Relaxed structures from a DFT study of N at the coincidence interface of Rh(111) with β-Si3N4(0001)

They can include metastable forms and reference structures, such as a clean host or a free molecule. Learned potentials proposed many of the starting structures, and made any amorphous part.

A slab (N97Rh125Si72, net moment 2.9 μB), relaxed in r2SCAN with the first 67 atoms held:
294
Lattice="13.4368 0 0 -6.7184 11.6366 0 0 0 34" pbc="T T F"
N 11.208 1.063 15.329
N 2.041 1.396 15.323
N 6.912 1.42 15.329
N 4.489 4.951 15.323
N 0.187 5.293 15.323
N 8.804 5.268 15.328
N -2.246 8.872 15.328
N 6.876 9.137 15.328
N 2.033 9.157 15.329
Si 5.164 1.599 15.392
Si -1.199 2.487 15.392
Si 9.484 3.669 15.429
Si -1.53 5.523 15.445
Si 5.546 6.323 15.445
Si 2.751 7.554 15.392
Si 5.152 9.348 15.429
Si -1.201 10.26 15.429
Si -4.018 11.432 15.445
N -2.229 3.907 15.501
N 4.496 7.736 15.501
N -2.269 11.634 15.501
N 2.239 3.88 16.629
N 8.957 0.001 16.717
Si 1.521 2.249 16.732
N -0.155 2.424 16.71
N 4.697 2.535 16.71
Si 4.01 4.074 16.732
Si 1.185 5.317 16.732
N 2.175 6.682 16.71
N -4.48 7.759 16.713
Si 10.708 0.245 16.761
Si 7.87 1.396 16.761
N 9.006 2.753 16.848
Si 8.342 6.039 16.802
N 6.59 6.101 16.846
N -1.86 6.539 16.846
Si -2.683 8.087 16.802
Si 7.775 9.151 16.802
Si 1.574 9.999 16.761
N 4.597 10.22 16.848
N -0.169 10.304 16.848
N -4.733 10.638 16.846
Rh 6.217 4.757 18.527
Rh -0.51 6.887 18.527
Rh -5.709 11.633 18.527
Rh 10.272 2.327 18.563
Rh 8.904 4.658 18.646
Rh -1.767 9.263 18.646
Rh 3.595 9.336 18.563
Rh 6.298 9.356 18.646
Rh -0.433 11.614 18.563
Rh -0.466 2.344 18.696
Rh 4.921 2.306 18.696
Rh 2.261 6.99 18.696
Rh 3.647 0.03 18.823
Rh 8.957 0.001 18.842
Rh 11.728 0.05 18.779
Rh 7.529 2.376 18.779
Rh -1.799 4.586 18.823
Rh -3.114 6.835 18.813
Rh 4.869 7.025 18.823
Rh 7.474 7.038 18.813
Rh 0.896 9.214 18.779
Rh -4.362 9.404 18.813
Rh 2.267 2.317 18.878
Rh 0.871 4.637 18.878
Rh 3.578 4.686 18.878
N 8.28 2.514 5.79
N 7.601 1.757 6.38
N 11.139 3.835 6.496
N 4.468 7.768 6.496
N -2.362 11.56 6.48
N 11.205 1.014 6.694
Si 4.102 1.651 6.672
N 4.444 4.979 6.722
N 0.159 5.242 6.724
N 8.691 5.229 6.744
N -2.218 8.775 6.733
N 6.933 9.099 6.729
N 2.017 9.187 6.691
Si -4.158 11.297 6.675
N 2.35 1.396 6.848
Si 9.371 3.765 6.824
Si 11.996 2.392 6.93
Si 2.779 7.798 6.934
Si -1.43 5.275 6.965
Si 5.312 6.301 6.959
Si 5.354 9.193 6.95
Si -1.494 10.194 6.953
Si 10.744 0.161 8.061
Si 1.581 2.296 8.113
N -0.2 2.443 8.123
N 4.649 2.466 8.123
N 2.243 3.902 8.089
Si 3.993 4.122 8.094
Si 1.18 5.298 8.057
Si 8.266 6.123 8.081
N 2.259 6.719 8.147
N 8.961 7.726 8.118
Si -2.737 7.929 8.076
Si 7.904 9.114 8.11
Si 1.496 10.017 8.053
N -0.247 10.335 8.138
N 2.259 11.616 8.076
Si 8.096 1.431 8.23
N -2.072 6.278 8.186
N 6.49 6.387 8.19
N 4.675 10.166 8.175
N -4.547 10.562 8.197
N 9.07 2.833 8.268
N 6.956 1.464 9.54
Si 5.182 1.606 9.533
N -2.263 11.633 9.538
N 11.244 0.98 9.577
N 1.974 1.422 9.598
Si -1.179 2.419 9.618
N -2.19 3.869 9.591
N 4.511 4.896 9.605
N 0.253 5.346 9.59
N 8.705 5.296 9.618
Si -1.492 5.494 9.645
Si 5.516 6.33 9.649
Si 2.696 7.585 9.619
N 4.459 7.755 9.571
N -2.201 8.753 9.591
N 1.943 9.176 9.573
N 6.937 9.174 9.621
Si -1.222 10.211 9.618
Si -4.026 11.451 9.596
Si 9.483 3.736 9.67
Si 5.204 9.354 9.65
N 8.952 0.011 11.01
Si 10.705 0.183 11.024
Si 7.924 1.435 11.031
Si 1.538 2.271 11.039
N 4.728 2.446 11.01
N 2.25 3.876 11.039
Si 4 4.054 11.026
Si 1.212 5.295 11.028
Si 8.253 6.159 11.043
N 2.231 6.731 11.05
Si -2.727 7.948 11.033
Si 7.922 9.176 11.043
Si 1.514 10.039 11.017
N -0.214 2.439 11.052
N 8.964 2.854 11.081
N -2.005 6.339 11.072
N 6.498 6.336 11.078
N -4.473 7.763 11.057
N -0.234 10.229 11.051
N 4.695 10.21 11.069
N -4.494 10.612 11.058
N 11.214 1.023 12.47
N 2.004 1.409 12.48
N 6.94 1.446 12.464
Si 5.183 1.605 12.47
Si -1.202 2.461 12.493
Si 9.452 3.696 12.527
N -2.238 3.883 12.523
N 4.509 4.896 12.474
N 0.224 5.319 12.473
N 8.723 5.294 12.491
Si -1.526 5.494 12.522
Si 5.523 6.334 12.524
Si 2.73 7.574 12.492
N 4.48 7.755 12.519
N -2.218 8.788 12.481
N 1.992 9.177 12.464
N 6.937 9.201 12.489
Si 5.189 9.362 12.518
Si -1.207 10.223 12.506
Si -3.994 11.441 12.51
N -2.245 11.635 12.508
N 8.956 0.002 13.932
Si 10.705 0.185 13.91
Si 7.921 1.423 13.91
Si 1.525 2.269 13.91
N -0.226 2.451 13.924
N 4.71 2.453 13.914
N 2.241 3.88 13.93
Si 3.995 4.061 13.908
Si 1.204 5.304 13.909
Si 8.258 6.15 13.928
N 2.234 6.732 13.922
Si -2.731 7.961 13.923
Si 7.912 9.174 13.927
Si 1.521 10.032 13.909
N 8.96 2.841 13.963
N 6.509 6.321 13.968
N -2.006 6.359 13.965
N -4.478 7.761 13.953
N -0.226 10.225 13.953
N 4.694 10.213 13.959
N -4.5 10.6 13.963
Rh 11.618 1.544 20.849
Rh 2.249 8.556 20.85
Rh 0.89 1.524 20.922
Rh 6.286 1.527 20.851
Rh 4.947 3.885 20.922
Rh 0.877 6.217 20.921
Rh 8.921 6.185 20.914
Rh -3.104 8.508 20.913
Rh 4.916 8.554 20.949
Rh 7.617 8.569 20.913
Rh 3.631 1.54 20.979
Rh 8.952 1.556 20.958
Rh -0.479 3.837 20.979
Rh 2.238 3.872 21.032
Rh 7.598 3.891 20.963
Rh 10.287 3.852 20.952
Rh -1.786 6.184 20.962
Rh 3.565 6.249 20.979
Rh 6.25 6.205 20.964
Rh -0.454 8.508 20.964
Rh 0.889 10.849 20.957
Rh -4.467 10.873 20.963
Rh -1.767 10.855 20.953
Rh 3.593 10.857 20.961
Rh 6.292 10.863 20.966
Rh -0.441 0.771 23.133
Rh 2.244 0.773 23.149
Rh 4.942 0.772 23.14
Rh 7.616 0.775 23.129
Rh 10.303 0.767 23.128
Rh 6.266 3.104 23.133
Rh 8.947 3.104 23.144
Rh 11.637 3.083 23.143
Rh -0.449 5.42 23.149
Rh 4.921 5.428 23.149
Rh 10.289 5.416 23.131
Rh 0.89 7.746 23.134
Rh 3.574 7.767 23.14
Rh 6.268 7.768 23.129
Rh 8.957 7.752 23.093
Rh -3.122 10.074 23.131
Rh -0.45 10.068 23.144
Rh 2.234 10.079 23.129
Rh 4.938 10.086 23.145
Rh 0.886 3.099 23.166
Rh 3.585 3.09 23.167
Rh 2.244 5.433 23.165
Rh 7.595 5.434 23.152
Rh -1.791 7.733 23.152
Rh -5.806 10.091 23.155
Rh -0.458 2.318 25.312
Rh 2.241 2.321 25.339
Rh 4.934 2.315 25.312
Rh 7.611 2.316 25.323
Rh 10.294 2.318 25.305
Rh -1.798 4.643 25.324
Rh 0.894 4.646 25.338
Rh 3.58 4.65 25.337
Rh 6.268 4.643 25.323
Rh 8.954 4.648 25.319
Rh -3.144 6.972 25.298
Rh -0.443 6.977 25.323
Rh 2.241 6.987 25.311
Rh 4.925 6.983 25.324
Rh 7.614 6.986 25.297
Rh -4.472 9.298 25.3
Rh -1.789 9.3 25.32
Rh 0.9 9.304 25.324
Rh 3.584 9.31 25.304
Rh 6.272 9.305 25.32
Rh -5.828 11.635 25.324
Rh -3.129 11.627 25.324
Rh -0.444 11.628 25.304
Rh 2.239 11.63 25.312
Rh 4.924 11.635 25.324
Rh 0.895 1.548 27.476
Rh 3.587 1.544 27.479
Rh 6.271 1.544 27.472
Rh 8.955 1.545 27.47
Rh 11.64 1.551 27.471
Rh -0.455 3.874 27.481
Rh 2.239 3.876 27.492
Rh 4.927 3.875 27.475
Rh 7.612 3.878 27.477
Rh 10.298 3.877 27.475
Rh -1.791 6.205 27.46
Rh 0.896 6.205 27.474
Rh 3.584 6.209 27.479
Rh 6.272 6.202 27.46
Rh 8.956 6.206 27.46
Rh -3.138 8.528 27.462
Rh -0.449 8.528 27.479
Rh 2.243 8.533 27.471
Rh 4.927 8.532 27.475
Rh 7.617 8.529 27.463
Rh -4.483 10.858 27.462
Rh -1.791 10.856 27.476
Rh 0.899 10.858 27.471
Rh 3.581 10.862 27.472
Rh 6.271 10.859 27.478

A slab (N96Rh125Si72), relaxed in r2SCAN with the first 67 atoms held:
293
Lattice="13.4368 0 0 -6.7184 11.6366 0 0 0 34" pbc="T T F"
N 11.208 1.063 15.329
N 2.041 1.396 15.323
N 6.912 1.42 15.329
N 4.489 4.951 15.323
N 0.187 5.293 15.323
N 8.804 5.268 15.328
N -2.246 8.872 15.328
N 6.876 9.137 15.328
N 2.033 9.157 15.329
Si 5.164 1.599 15.392
Si -1.199 2.487 15.392
Si 9.484 3.669 15.429
Si -1.53 5.523 15.445
Si 5.546 6.323 15.445
Si 2.751 7.554 15.392
Si 5.152 9.348 15.429
Si -1.201 10.26 15.429
Si -4.018 11.432 15.445
N -2.229 3.907 15.501
N 4.496 7.736 15.501
N -2.269 11.634 15.501
N 2.239 3.88 16.629
N 8.957 0.001 16.717
Si 1.521 2.249 16.732
N -0.155 2.424 16.71
N 4.697 2.535 16.71
Si 4.01 4.074 16.732
Si 1.185 5.317 16.732
N 2.175 6.682 16.71
N -4.48 7.759 16.713
Si 10.708 0.245 16.761
Si 7.87 1.396 16.761
N 9.006 2.753 16.848
Si 8.342 6.039 16.802
N 6.59 6.101 16.846
N -1.86 6.539 16.846
Si -2.683 8.087 16.802
Si 7.775 9.151 16.802
Si 1.574 9.999 16.761
N 4.597 10.22 16.848
N -0.169 10.304 16.848
N -4.733 10.638 16.846
Rh 6.217 4.757 18.527
Rh -0.51 6.887 18.527
Rh -5.709 11.633 18.527
Rh 10.272 2.327 18.563
Rh 8.904 4.658 18.646
Rh -1.767 9.263 18.646
Rh 3.595 9.336 18.563
Rh 6.298 9.356 18.646
Rh -0.433 11.614 18.563
Rh -0.466 2.344 18.696
Rh 4.921 2.306 18.696
Rh 2.261 6.99 18.696
Rh 3.647 0.03 18.823
Rh 8.957 0.001 18.842
Rh 11.728 0.05 18.779
Rh 7.529 2.376 18.779
Rh -1.799 4.586 18.823
Rh -3.114 6.835 18.813
Rh 4.869 7.025 18.823
Rh 7.474 7.038 18.813
Rh 0.896 9.214 18.779
Rh -4.362 9.404 18.813
Rh 2.267 2.317 18.878
Rh 0.871 4.637 18.878
Rh 3.578 4.686 18.878
N -2.368 11.501 6.421
N 7.911 2.253 6.463
N 11.024 3.749 6.5
N 4.47 7.754 6.498
Si -4.261 11.184 6.611
N 11.289 0.895 6.68
N 4.421 4.972 6.71
N -2.276 8.745 6.718
N 6.927 9.107 6.731
N 2.01 9.169 6.679
Si 9.086 3.512 6.849
N 8.597 5.094 6.786
N 0.067 5.191 6.752
N 2.348 1.343 6.893
Si 11.923 2.351 6.914
Si 2.774 7.783 6.923
Si -1.484 10.123 6.926
Si -1.535 5.16 6.977
Si 5.311 6.282 6.95
Si 5.341 9.191 6.954
Si 4.025 1.369 7.083
Si 8.135 1.522 8.029
Si 1.132 5.29 8.04
Si 1.509 10.035 8.03
Si 10.727 0.14 8.055
Si 1.512 2.297 8.13
N -0.239 2.432 8.116
N 4.661 2.48 8.139
N 2.21 3.884 8.073
Si 3.951 4.142 8.079
Si 8.248 6.054 8.09
N 2.241 6.698 8.131
N 8.935 7.675 8.107
Si -2.765 7.881 8.072
Si 7.886 9.068 8.12
N -0.261 10.296 8.11
N 2.247 11.615 8.059
N -2.112 6.24 8.193
N 6.472 6.374 8.197
N 4.653 10.132 8.192
N -4.556 10.524 8.196
N 9.243 2.77 8.429
N 4.45 0.022 9.473
N 6.993 1.491 9.486
N 11.265 0.956 9.583
N 1.951 1.413 9.597
Si 5.265 1.622 9.56
Si -1.185 2.408 9.623
N 4.491 4.884 9.597
N 8.707 5.28 9.646
N 0.259 5.361 9.594
Si 5.501 6.32 9.65
Si 2.675 7.575 9.606
N 4.441 7.735 9.58
N -2.222 8.746 9.577
N 1.931 9.168 9.561
N 6.924 9.151 9.63
Si -1.229 10.199 9.589
Si -4.045 11.444 9.588
Si 9.54 3.743 9.735
N -2.143 3.887 9.668
Si -1.481 5.5 9.653
Si 5.185 9.334 9.657
N 8.955 0.006 11.006
Si 10.706 0.177 11.019
Si 7.943 1.448 10.979
Si 1.529 2.265 11.045
N 4.738 2.447 11.011
N 2.246 3.867 11.041
Si 3.994 4.048 11.023
Si 1.213 5.294 11.026
Si -2.733 7.946 11.031
Si 7.916 9.168 11.045
Si 1.512 10.042 10.998
N -0.247 10.231 11.03
N -0.213 2.428 11.062
N 8.983 2.856 11.13
Si 8.247 6.152 11.051
N 6.489 6.326 11.079
N -1.997 6.351 11.081
N 2.228 6.727 11.05
N -4.478 7.76 11.065
N 4.688 10.196 11.077
N -4.493 10.608 11.054
N 6.95 1.443 12.443
N 4.475 0 12.494
N 11.217 1.017 12.473
N 2.009 1.406 12.483
Si 5.199 1.604 12.468
Si -1.205 2.459 12.495
N 4.504 4.892 12.473
N 0.226 5.316 12.475
N 8.723 5.298 12.505
Si -1.525 5.494 12.525
Si 5.517 6.332 12.524
Si 2.725 7.575 12.486
N 4.476 7.752 12.529
N -2.224 8.793 12.479
N 1.98 9.176 12.456
N 6.936 9.201 12.494
Si 5.185 9.358 12.521
Si -1.207 10.223 12.494
Si -3.991 11.441 12.507
Si 9.452 3.697 12.553
N -2.236 3.886 12.554
N 8.955 -0.001 13.937
Si 10.704 0.184 13.907
Si 7.92 1.421 13.896
Si 1.523 2.268 13.909
N -0.224 2.447 13.929
N 4.714 2.451 13.914
N 2.242 3.878 13.937
Si 3.996 4.057 13.905
Si 1.205 5.305 13.906
Si 8.256 6.154 13.93
N 2.233 6.732 13.924
Si -2.73 7.962 13.919
Si 7.913 9.176 13.926
Si 1.519 10.031 13.9
N -0.229 10.225 13.949
N 8.957 2.838 13.982
N 6.506 6.322 13.971
N -2.002 6.364 13.97
N -4.478 7.764 13.962
N 4.692 10.21 13.964
N -4.497 10.601 13.963
Rh 0.89 1.524 20.922
Rh 6.286 1.527 20.851
Rh 11.619 1.544 20.85
Rh 4.947 3.885 20.922
Rh 0.877 6.217 20.921
Rh 8.921 6.185 20.913
Rh -3.104 8.508 20.913
Rh 2.249 8.555 20.85
Rh 4.916 8.554 20.949
Rh 7.617 8.569 20.912
Rh 3.631 1.54 20.979
Rh 8.953 1.556 20.958
Rh -0.479 3.837 20.979
Rh 2.238 3.872 21.032
Rh 7.598 3.891 20.963
Rh 10.287 3.852 20.952
Rh -1.786 6.183 20.962
Rh 3.564 6.249 20.979
Rh 6.25 6.205 20.963
Rh -0.454 8.508 20.964
Rh 0.888 10.849 20.957
Rh -4.467 10.873 20.963
Rh -1.767 10.855 20.953
Rh 3.593 10.857 20.96
Rh 6.292 10.863 20.966
Rh -0.441 0.771 23.134
Rh 2.244 0.773 23.149
Rh 4.942 0.771 23.141
Rh 7.616 0.775 23.128
Rh 10.303 0.767 23.128
Rh 6.266 3.104 23.134
Rh 8.947 3.104 23.144
Rh 11.637 3.083 23.143
Rh -0.449 5.419 23.149
Rh 4.921 5.428 23.148
Rh 10.289 5.416 23.13
Rh 0.89 7.746 23.134
Rh 3.574 7.767 23.14
Rh 6.268 7.768 23.129
Rh 8.957 7.752 23.093
Rh -3.122 10.074 23.131
Rh -0.45 10.067 23.144
Rh 2.234 10.079 23.129
Rh 4.938 10.086 23.145
Rh 0.886 3.099 23.166
Rh 3.585 3.09 23.167
Rh 2.244 5.433 23.165
Rh 7.595 5.434 23.152
Rh -1.791 7.733 23.152
Rh -5.806 10.09 23.155
Rh -0.458 2.318 25.312
Rh 2.241 2.321 25.339
Rh 4.934 2.315 25.312
Rh 7.61 2.316 25.323
Rh 10.294 2.318 25.305
Rh -1.799 4.643 25.324
Rh 0.894 4.646 25.338
Rh 3.58 4.65 25.337
Rh 6.268 4.643 25.323
Rh 8.953 4.648 25.319
Rh -3.144 6.972 25.298
Rh -0.443 6.976 25.323
Rh 2.241 6.987 25.311
Rh 4.925 6.983 25.323
Rh 7.614 6.986 25.297
Rh -4.472 9.298 25.3
Rh -1.79 9.3 25.32
Rh 0.9 9.304 25.324
Rh 3.583 9.31 25.304
Rh 6.272 9.305 25.32
Rh -5.828 11.634 25.324
Rh -3.129 11.627 25.324
Rh -0.444 11.628 25.304
Rh 2.239 11.63 25.312
Rh 4.924 11.635 25.324
Rh 0.895 1.548 27.476
Rh 3.587 1.544 27.479
Rh 6.271 1.544 27.472
Rh 8.954 1.545 27.47
Rh 11.64 1.551 27.471
Rh -0.455 3.873 27.481
Rh 2.239 3.876 27.492
Rh 4.926 3.875 27.475
Rh 7.612 3.878 27.477
Rh 10.298 3.877 27.475
Rh -1.791 6.205 27.46
Rh 0.896 6.205 27.474
Rh 3.584 6.208 27.479
Rh 6.272 6.202 27.46
Rh 8.956 6.206 27.46
Rh -3.139 8.528 27.462
Rh -0.449 8.528 27.479
Rh 2.243 8.533 27.471
Rh 4.927 8.532 27.475
Rh 7.617 8.528 27.463
Rh -4.483 10.858 27.462
Rh -1.791 10.856 27.476
Rh 0.899 10.858 27.471
Rh 3.581 10.862 27.472
Rh 6.271 10.859 27.478

A slab (N97Rh125Si72, net moment 1 μB), relaxed in r2SCAN with the first 67 atoms held:
294
Lattice="13.4368 0 0 -6.7184 11.6366 0 0 0 34" pbc="T T F"
N 11.208 1.063 15.329
N 2.041 1.396 15.323
N 6.912 1.42 15.329
N 4.489 4.951 15.323
N 0.187 5.293 15.323
N 8.804 5.268 15.328
N -2.246 8.872 15.328
N 6.876 9.137 15.328
N 2.033 9.157 15.329
Si 5.164 1.599 15.392
Si -1.199 2.487 15.392
Si 9.484 3.669 15.429
Si -1.53 5.523 15.445
Si 5.546 6.323 15.445
Si 2.751 7.554 15.392
Si 5.152 9.348 15.429
Si -1.201 10.26 15.429
Si -4.018 11.432 15.445
N -2.229 3.907 15.501
N 4.496 7.736 15.501
N -2.269 11.634 15.501
N 2.239 3.88 16.629
N 8.957 0.001 16.717
Si 1.521 2.249 16.732
N -0.155 2.424 16.71
N 4.697 2.535 16.71
Si 4.01 4.074 16.732
Si 1.185 5.317 16.732
N 2.175 6.682 16.71
N -4.48 7.759 16.713
Si 10.708 0.245 16.761
Si 7.87 1.396 16.761
N 9.006 2.753 16.848
Si 8.342 6.039 16.802
N 6.59 6.101 16.846
N -1.86 6.539 16.846
Si -2.683 8.087 16.802
Si 7.775 9.151 16.802
Si 1.574 9.999 16.761
N 4.597 10.22 16.848
N -0.169 10.304 16.848
N -4.733 10.638 16.846
Rh 6.217 4.757 18.527
Rh -0.51 6.887 18.527
Rh -5.709 11.633 18.527
Rh 10.272 2.327 18.563
Rh 8.904 4.658 18.646
Rh -1.767 9.263 18.646
Rh 3.595 9.336 18.563
Rh 6.298 9.356 18.646
Rh -0.433 11.614 18.563
Rh -0.466 2.344 18.696
Rh 4.921 2.306 18.696
Rh 2.261 6.99 18.696
Rh 3.647 0.03 18.823
Rh 8.957 0.001 18.842
Rh 11.728 0.05 18.779
Rh 7.529 2.376 18.779
Rh -1.799 4.586 18.823
Rh -3.114 6.835 18.813
Rh 4.869 7.025 18.823
Rh 7.474 7.038 18.813
Rh 0.896 9.214 18.779
Rh -4.362 9.404 18.813
Rh 2.267 2.317 18.878
Rh 0.871 4.637 18.878
Rh 3.578 4.686 18.878
N 8.24 2.538 5.798
N 7.559 1.787 6.395
N 11.135 3.833 6.495
N 4.467 7.766 6.496
N -2.365 11.55 6.471
N 11.203 1.012 6.692
Si 4.116 1.639 6.685
N 4.447 4.975 6.722
N 0.156 5.239 6.725
N 8.69 5.23 6.745
N -2.216 8.767 6.731
N 6.93 9.1 6.73
N 2.016 9.187 6.69
Si -4.161 11.297 6.674
N 2.358 1.402 6.837
Si 9.366 3.764 6.824
Si 11.994 2.39 6.927
Si 2.777 7.798 6.933
Si -1.495 10.186 6.949
Si -1.433 5.272 6.965
Si 5.311 6.3 6.959
Si 5.352 9.193 6.951
Si 10.739 0.162 8.059
Si 1.583 2.296 8.109
N -0.2 2.44 8.119
N 4.65 2.465 8.129
N 2.243 3.902 8.088
Si 3.993 4.122 8.095
Si 1.179 5.298 8.056
Si 8.266 6.123 8.082
N 2.257 6.718 8.146
N 8.959 7.726 8.119
Si -2.738 7.926 8.076
Si 7.903 9.114 8.11
Si 1.494 10.018 8.051
N -0.25 10.333 8.135
N 2.253 11.619 8.072
Si 8.088 1.434 8.228
N -2.075 6.276 8.187
N 6.489 6.387 8.191
N 4.671 10.166 8.175
N -4.548 10.564 8.197
N 9.07 2.831 8.269
N 6.955 1.464 9.544
Si 5.183 1.605 9.54
N -2.264 11.632 9.538
N 11.242 0.98 9.576
N 1.975 1.422 9.595
Si -1.179 2.417 9.616
N -2.19 3.868 9.59
N 4.51 4.896 9.606
N 0.252 5.345 9.59
N 8.705 5.295 9.619
Si -1.492 5.492 9.645
Si 5.515 6.331 9.65
Si 2.695 7.585 9.618
N 4.458 7.755 9.571
N -2.202 8.752 9.591
N 1.942 9.177 9.572
N 6.935 9.174 9.621
Si 5.202 9.355 9.65
Si -1.223 10.211 9.617
Si -4.027 11.451 9.596
Si 9.483 3.735 9.669
N 8.952 0.011 11.01
Si 10.705 0.183 11.023
Si 7.924 1.435 11.033
Si 1.538 2.27 11.037
N 4.727 2.446 11.013
N 2.249 3.876 11.039
Si 3.999 4.054 11.027
Si 1.212 5.295 11.028
Si 8.253 6.159 11.044
N 2.23 6.731 11.049
Si -2.728 7.947 11.033
Si 7.921 9.176 11.043
Si 1.513 10.039 11.017
N -0.214 2.438 11.05
N 8.964 2.853 11.081
N -2.005 6.338 11.072
N 6.498 6.336 11.078
N -4.473 7.763 11.057
N -0.235 10.229 11.05
N 4.694 10.21 11.069
N -4.495 10.612 11.058
N 11.214 1.023 12.469
N 2.004 1.409 12.479
N 6.94 1.446 12.466
Si 5.183 1.605 12.472
Si -1.202 2.461 12.492
Si 9.452 3.696 12.527
N -2.238 3.883 12.523
N 4.508 4.896 12.474
N 0.224 5.319 12.473
N 8.723 5.293 12.491
Si -1.526 5.494 12.522
Si 5.522 6.334 12.524
Si 2.73 7.574 12.491
N 4.48 7.755 12.519
N -2.218 8.787 12.481
N 1.991 9.177 12.464
N 6.937 9.201 12.49
Si 5.189 9.362 12.518
Si -1.207 10.223 12.506
Si -3.994 11.441 12.51
N -2.245 11.634 12.508
N 8.956 0.002 13.932
Si 10.705 0.185 13.91
Si 7.922 1.423 13.91
Si 1.525 2.269 13.91
N -0.226 2.45 13.923
N 4.71 2.453 13.915
N 2.241 3.88 13.93
Si 3.995 4.061 13.909
Si 1.204 5.304 13.909
Si 8.258 6.15 13.928
N 2.234 6.732 13.922
Si -2.731 7.961 13.923
Si 7.912 9.174 13.927
Si 1.521 10.032 13.908
N 8.96 2.841 13.963
N 6.509 6.321 13.968
N -2.006 6.359 13.965
N -4.478 7.761 13.953
N -0.226 10.224 13.953
N 4.694 10.213 13.958
N -4.5 10.601 13.963
Rh 11.618 1.544 20.849
Rh 2.249 8.556 20.85
Rh 0.89 1.524 20.922
Rh 6.285 1.527 20.851
Rh 4.947 3.885 20.922
Rh 0.877 6.217 20.921
Rh 8.921 6.185 20.914
Rh -3.104 8.508 20.913
Rh 4.916 8.554 20.949
Rh 7.617 8.569 20.913
Rh 3.631 1.54 20.979
Rh 8.952 1.556 20.958
Rh -0.479 3.837 20.979
Rh 2.238 3.872 21.032
Rh 7.598 3.891 20.963
Rh 10.287 3.852 20.952
Rh -1.786 6.184 20.962
Rh 3.564 6.249 20.979
Rh 6.25 6.205 20.963
Rh -0.454 8.508 20.964
Rh 0.889 10.849 20.957
Rh -4.467 10.873 20.963
Rh -1.767 10.855 20.953
Rh 3.593 10.857 20.961
Rh 6.292 10.863 20.966
Rh -0.441 0.772 23.133
Rh 2.244 0.773 23.149
Rh 4.942 0.772 23.14
Rh 7.616 0.775 23.129
Rh 10.303 0.767 23.128
Rh 6.266 3.104 23.134
Rh 8.947 3.105 23.144
Rh 11.637 3.083 23.143
Rh -0.449 5.42 23.149
Rh 4.921 5.428 23.148
Rh 10.289 5.416 23.131
Rh 0.89 7.746 23.134
Rh 3.574 7.767 23.14
Rh 6.268 7.768 23.129
Rh 8.957 7.752 23.093
Rh -3.122 10.074 23.131
Rh -0.45 10.068 23.144
Rh 2.234 10.079 23.129
Rh 4.938 10.086 23.145
Rh 0.886 3.099 23.166
Rh 3.585 3.09 23.167
Rh 2.244 5.433 23.165
Rh 7.595 5.434 23.152
Rh -1.791 7.733 23.152
Rh -5.806 10.091 23.155
Rh -0.458 2.318 25.312
Rh 2.241 2.321 25.339
Rh 4.934 2.316 25.312
Rh 7.61 2.317 25.324
Rh 10.294 2.318 25.304
Rh -1.798 4.644 25.324
Rh 0.894 4.646 25.338
Rh 6.268 4.643 25.323
Rh 8.953 4.648 25.319
Rh 3.58 4.65 25.336
Rh -3.144 6.972 25.298
Rh -0.443 6.977 25.323
Rh 2.241 6.987 25.311
Rh 4.925 6.983 25.323
Rh 7.614 6.986 25.297
Rh -4.472 9.298 25.3
Rh -1.79 9.3 25.32
Rh 0.9 9.304 25.324
Rh 3.584 9.31 25.304
Rh 6.272 9.305 25.32
Rh -5.828 11.635 25.324
Rh -3.129 11.627 25.324
Rh -0.444 11.628 25.304
Rh 2.239 11.63 25.312
Rh 4.924 11.635 25.324
Rh 0.894 1.548 27.476
Rh 3.587 1.544 27.479
Rh 6.271 1.544 27.472
Rh 8.954 1.545 27.47
Rh 11.64 1.551 27.471
Rh -0.455 3.874 27.481
Rh 2.239 3.877 27.492
Rh 4.926 3.876 27.475
Rh 7.612 3.878 27.478
Rh 10.298 3.877 27.475
Rh -1.791 6.206 27.46
Rh 0.896 6.205 27.474
Rh 3.584 6.209 27.479
Rh 6.272 6.202 27.46
Rh 8.956 6.206 27.46
Rh -3.139 8.528 27.461
Rh -0.449 8.528 27.479
Rh 2.243 8.533 27.471
Rh 4.927 8.532 27.475
Rh 7.617 8.529 27.463
Rh -4.483 10.858 27.462
Rh -1.791 10.856 27.476
Rh 0.899 10.858 27.471
Rh 3.581 10.862 27.472
Rh 6.271 10.859 27.478
